cubic Rb2SnVI6 (Fm-3m) by HSE06 -> max. abs. magnetic moment per V atom (within atomic spheres) 2.70 Bohr magnetons
monoclinic Li5Ni7O12 (C2) by r²SCAN+U -> E_f -1.45 eV atom⁻¹
hexagonal ZrOsGe (P-62m) by r2SCAN -> occupation n_4p per Ge atom 3.0, DOS-weighted average of E − E_F over occupied Ge 4p states -4.03 eV
monoclinic C6H7BrN2O3Pb (P2_1/c) by r²SCAN+rVV10 -> average volume of lead atoms by Bader partitioning 23.7 Å^3, average volume of carbon atoms by Bader partitioning 8.5 Å^3, average volume of oxygen atoms by Bader partitioning 18.1 Å^3, average volume of nitrogen atoms by Bader partitioning 14.2 Å^3, average volume of hydrogen atoms by Bader partitioning 5.1 Å^3, average volume of bromine atoms by Bader partitioning 39.0 Å^3
tetragonal Sr2ZrIrO6 (I4/m) by r2SCAN -> hyperbolic bandwidth 0.00 eV, interband ε_2 averaged over 800–2500 nm 0.19
C14H10O2N2Br2 (P-1) by r²SCAN+rVV10 shifted to the HSE06 gap -> computed excess of the optical onset over the energy gap 0.23 eV, photon energy hν at the 10 per micron onset of direct absorption 2.80 eV, absorption coefficient at 589 nm from direct transitions 0.00 per μm, maximum theoretical PV efficiency for a 0.5-micrometer-thick absorber (direct absorption only) 6.6 %
tetragonal Mg2Pt8Sb (P4/mmm) by r2SCAN -> modulus of the antimony nuclear quadrupole coupling e²Qq/h 24.6 MHz, highest pure quadrupole resonance frequency of antimony 7.39 MHz
Tl4PbCdO8 (R3m) by r2SCAN -> Fermi-level DOS projected onto Tl 6s orbitals (per eV per Tl atom) 0.051, Fermi-level DOS projected onto Tl 6p orbitals (per eV per Tl atom) 0.009, Fermi-level DOS projected onto Pb 6s orbitals (per eV per Pb atom) 0.022, Fermi-level DOS projected onto Pb 6p orbitals (per eV per Pb atom) 0.009, Fermi-level DOS projected onto Cd 4d orbitals (per eV per Cd atom) 0.00, Fermi-level DOS projected onto O 2p orbitals (per eV per O atom) 0.037
tetragonal LaNiAgSi2 (P4/nmm) by r2SCAN -> Ni–Si nearest-neighbor distance 2.33 Å, Ag–Si nearest-neighbor distance 2.64 Å, La–Si nearest-neighbor distance 3.16 Å
tetragonal CaIrSn5 (P4/mmm) by r2SCAN -> absorption cross section per unit volume of a small sphere in water from 400 to 700 nm 11 μm²/μm³, absorption cross section per unit volume of a small sphere in water from 700 to 1350 nm 4.2 μm²/μm³
Li(N2H4)2(BH4) (Pca21) by r²SCAN+rVV10 -> effective mass of electrons along the crystallographic a axis 0.91 mₑ, b-axis electron effective mass 4.1 mₑ, electron effective mass m_e* along the c direction 5.4 mₑ
C10H18O4Pb (P-1) by r²SCAN+rVV10 -> stiffness matrix element C11 18.8 GPa, stiffness matrix element C12 8.5 GPa, stiffness matrix element C13 8.8 GPa, stiffness matrix element C22 29.3 GPa, stiffness matrix element C23 5.5 GPa, stiffness matrix element C33 34.6 GPa